Simulation summary

MnPt3O6 [Cmmm] was studied in PBEsol+SOC (remark: not the ground state), where its density of states within about 0.4 eV of the Fermi level equals 0.230 states/eV per atom, its largest spin moment on one atom equals 4.382 μB and its largest orbital moment on one atom, in size equals 0.018 μB.